Formula; Symmetry; Case; Method; Remark; Result
trigonal TaPt2S3Se3; P3m1; neutral S vacancy (site 2 of 3), supercell size: 36 atoms; LDA; -; density of states within about 0.4 eV of the Fermi energy 0.352 states/eV per atom
tetragonal NbRu2Ni; P4/mmm; vanadium on the Nb site, 1-in-8 replacement; PBEsol; -; density of states within about 0.4 eV of the Fermi energy 0.831 states/eV per atom
tetragonal Pd3Al; P4/mbm; -; r2SCAN; doubtful; density of states within about 0.4 eV of the Fermi energy 0.511 states/eV per atom
tetragonal Ti2MoAl5; P4/mmm; -; HSE06; -; density of states within about 0.4 eV of the Fermi energy 0.383 states/eV per atom
TiRuRhZn; P4mm; -; r2SCAN+D3(BJ); -; density of states within about 0.4 eV of the Fermi energy 0.474 states/eV per atom
Pd5Sn7; I4mm; -; rVV10; -; density of states within about 0.4 eV of the Fermi energy 0.386 states/eV per atom
ScTi3Fe8; R3m; -; PBEsol; doubtful; "density of states within about 0.4 eV of the Fermi energy 1.057 states/eV per atom; spin polarisation of the electronic states near the Fermi level -10.19 %; maximum spin magnetic moment on a single atom 1.670 μB"
trigonal TiRhAs; P31m; -; HSE06; -; density of states within about 0.4 eV of the Fermi energy 0.440 states/eV per atom
tetragonal RuSn2; I4/mcm; W on the Sn site, 25% W doping; HSE06; -; density of states within about 0.4 eV of the Fermi energy 0.412 states/eV per atom
tetragonal Mo4Cr3; I4/mmm; Sb on the Cr site (8-fold site), 1-in-15 replacement; rMS-RPBEl; -; density of states within about 0.4 eV of the Fermi energy 0.729 states/eV per atom
trigonal La3Se2S; P-3m1; I on the S site, 1-in-4 replacement; WC; -; density of states within about 0.4 eV of the Fermi energy 0.594 states/eV per atom
monoclinic La6PSb5; C2/m; -; HSE06; -; density of states within about 0.4 eV of the Fermi energy 0.110 states/eV per atom
orthorhombic ordered Sn0.3Si0.7; Imm2; neutral Sn vacancy (site 2 of 3), supercell size: 30 atoms; r2SCAN+SOC; -; density of states within about 0.4 eV of the Fermi energy 0.121 states/eV per atom
La2Cu3Ga4Ge; P-4m2; neutral Cu vacancy (4-fold site), 40-atom cell; r2SCAN; -; density of states within about 0.4 eV of the Fermi energy 0.380 states/eV per atom
trigonal ordered TiMoS3.5Te0.5; P3m1; neutral S vacancy (site 4 of 7), supercell size: 36 atoms; r2SCAN+D3(BJ)-ATM; -; "density of states within about 0.4 eV of the Fermi energy 0.371 states/eV per atom; spin polarisation of the electronic states near the Fermi level 20.54 %; maximum spin magnetic moment on a single atom 0.519 μB"
orthorhombic Ta6Cu3Pd; Amm2; -; r2SCAN; -; "density of states within about 0.4 eV of the Fermi energy 0.588 states/eV per atom; mixing enthalpy with respect to I4/mmm Ta3Pd2 and I4/mmm Ta3Cu2 -14.73 meV per atom"
hexagonal VMo2TaS8; P-6m2; neutral Ta self-interstitial, supercell size: 36 atoms; r2SCAN+D3(BJ); -; "density of states within about 0.4 eV of the Fermi energy 0.309 states/eV per atom; spin polarisation of the electronic states near the Fermi level 7.48 %; total spin moment per cell 4.766 μB; maximum spin magnetic moment on a single atom 1.061 μB"
tetragonal Pd3PtNi4Ge2Ti2; I4mm; -; LDA; doubtful: the average over energy may be far from the value at the Fermi level itself, and can even change the other way; density of states within about 0.4 eV of the Fermi energy 0.520 states/eV per atom
trigonal Pt7Ag2; P-31m; -; HSE12s; -; density of states within about 0.4 eV of the Fermi energy 0.710 states/eV per atom
tetragonal MnPd14Cu; P4/mmm; -; N12; -; "density of states within about 0.4 eV of the Fermi energy 1.427 states/eV per atom; spin polarisation of the electronic states near the Fermi level 3.39 %; maximum spin magnetic moment on a single atom 3.805 μB"
cubic silver arsenate; P-43n; Cd on the Ag site, 1-in-12 replacement; HSE06; -; density of states within about 0.4 eV of the Fermi energy 0.045 states/eV per atom
V3PdCu; I4mm; neutral Cu-on-Pd antisite, 25-atom cell; BEEF-vdW; -; density of states within about 0.4 eV of the Fermi energy 0.926 states/eV per atom
tetragonal ScTi3As2; I4mm; -; r2SCAN; -; density of states within about 0.4 eV of the Fermi energy 0.764 states/eV per atom
trigonal Zr3Fe2Cu2P4; P-3m1; -; vdW-DF-cx; -; density of states within about 0.4 eV of the Fermi energy 0.494 states/eV per atom
hexagonal CrNi3; P6_3/mmc; -; PBEsol; -; "density of states within about 0.4 eV of the Fermi energy 1.272 states/eV per atom; maximum spin magnetic moment on a single atom 1.608 μB"
WCu5PtNi; I4mm; -; PBEsol; -; "density of states within about 0.4 eV of the Fermi energy 0.822 states/eV per atom; mixing enthalpy with respect to P4/mmm WPt6Ni and P4/mmm WCu6Ni -9.026 meV per atom"
monoclinic YNi4Cu8; C2/m; -; r2SCAN; -; density of states within about 0.4 eV of the Fermi energy 0.588 states/eV per atom
orthorhombic La4Ag6CuNi; Fmm2; -; PBEsol; -; "density of states within about 0.4 eV of the Fermi energy 0.725 states/eV per atom; maximum zone-centre vibrational frequency of the computational cell 175.2 cm-1"
trigonal GaAl3N3As; P3m1; -; r2SCAN; -; density of states within about 0.4 eV of the Fermi energy 0.087 states/eV per atom
tetragonal dititanium carbide; I4_1/amd; K on the Ti site, 1-in-16 replacement; r2SCAN; -; density of states within about 0.4 eV of the Fermi energy 0.581 states/eV per atom
cubic La3Sb; Pm-3m; Ga on the Sb site, 1-in-8 replacement; r2SCAN; -; density of states within about 0.4 eV of the Fermi energy 1.143 states/eV per atom
Zr2Co12P7; P-6; -; r2SCAN+rVV10; -; "density of states within about 0.4 eV of the Fermi energy 0.417 states/eV per atom; spin polarisation of the electronic states near the Fermi level 15.58 %; maximum spin magnetic moment on a single atom 1.275 μB"